[PET-MAD] BeAl2SnAs4 [I-4, No. 82], temperature: 1200: difference between the largest and the smallest expansion along the cell's axes, from 300 K to 1200 K, in dynamics under a universal potential = 0.5 10⁻⁶/K
[r2SCAN+rVV10] chalcopyrite MgSnAs2 [I-42d]: formation energy = -0.4 eV/atom